InSbSTe2 (space group P1, No. 1); HSE06+D3(BJ); calculated largest energy gap near the Fermi level: 0.574 eV; calculated occupied-unoccupied gap: 0.574 eV
In4PAsSb2 (space group I-42m), neutral Sb vacancy, 32-atom cell; PBE0 (remark: doubtful); calculated largest energy gap near the Fermi level: 0.323 eV; calculated occupied-unoccupied gap: 0.323 eV; net spin magnetic moment per cell: 1 μB
CsAgC2 (space group P42/mmc, No. 131), arsenic substitutional on carbon (As_C), 1 of 16 replaced; DFT-r2SCAN; calculated largest energy gap near the Fermi level: 1.763 eV; calculated occupied-unoccupied gap: 0.338 eV
TeP2O6F2 (space group P-3, No. 147); HSE06+D3(BJ); calculated largest energy gap near the Fermi level: 5.095 eV; calculated occupied-unoccupied gap: 5.095 eV
ordered In0.2Ga0.4Al0.4N (space group I4mm, No. 107), neutral antisite aluminum on the gallium sublattice (Al_Ga) (6-fold site), 50 atoms/cell; DD-r2SCANH+SOC; calculated largest energy gap near the Fermi level: 2.047 eV; calculated occupied-unoccupied gap: 2.047 eV
RbCuCl3 (space group I4/mmm, No. 139), neutral antisite chlorine on the copper sublattice (Cl_Cu) (4-fold site), 30 atoms/cell; DFT-HSE06; calculated largest energy gap near the Fermi level: 1.558 eV; net spin magnetic moment per cell: 0.000 μB; largest on-site spin moment: 0.602 μB
Ca2BiTaO6 (space group R-3, No. 148), neutral interstitial oxygen (O_i), 30 atoms/cell; DFT-HSE06 (remark: doubtful: the cells may differ in a second way, such as a distortion that only some of them made, so their differences needn't come from the stated change); calculated largest energy gap near the Fermi level: 3.913 eV; calculated occupied-unoccupied gap: 3.913 eV
Ga3P2As (space group Cc, No. 9), neutral antisite arsenic on the gallium sublattice (As_Ga) (site 2 of 3), 36 atoms/cell; DFT (LDA); calculated largest energy gap near the Fermi level: 0.291 eV; calculated occupied-unoccupied gap: 0.281 eV
BaCu2O2 (space group I41/amd), Zn substituting for Cu, 1 in 12; DFT-r2SCAN (remark: doubtful: the moment doesn't fit the electron count, so bands are partly filled on this k-mesh); calculated largest energy gap near the Fermi level: 1.472 eV; calculated occupied-unoccupied gap: 0.000 eV
GaAl3As3Sb (space group Pmm2); DFT-HSE06; calculated largest energy gap near the Fermi level: 1.540 eV; calculated occupied-unoccupied gap: 1.540 eV
In7Te10 (space group R32, No. 155); DFT-HSE06; calculated largest energy gap near the Fermi level: 1.683 eV; calculated occupied-unoccupied gap: 1.683 eV
Rb2CdZnF6 (space group Fm-3m), In substituting for Cd, 1 in 4; DFT (LDA); calculated largest energy gap near the Fermi level: 2.430 eV; calculated occupied-unoccupied gap: 0.000 eV
CsBiSe2 (space group R-3m, No. 166), tin substitutional on bismuth (Sn_Bi), 1 of 7 replaced; DFT-HSE06; calculated largest energy gap near the Fermi level: 0.831 eV; calculated occupied-unoccupied gap: 0.616 eV; net spin magnetic moment per cell: 1 μB; largest on-site spin moment: 0.218 μB
SnC2O4 (space group C2/c), Pb substituting for Sn, 1 in 6; DFT-HSE06; calculated largest energy gap near the Fermi level: 3.750 eV; calculated occupied-unoccupied gap: 3.750 eV
Cu2CdGeTe4 (space group I-42m); DFT-HSE06; calculated largest energy gap near the Fermi level: 0.756 eV; calculated occupied-unoccupied gap: 0.756 eV
Pb2Sn2S3Se (space group P4mm), neutral S-on-Se antisite, 32-atom cell; HISS (remark: doubtful: the cells may differ in a second way, such as a distortion that only some of them made, so their differences needn't come from the stated change); calculated largest energy gap near the Fermi level: 0.908 eV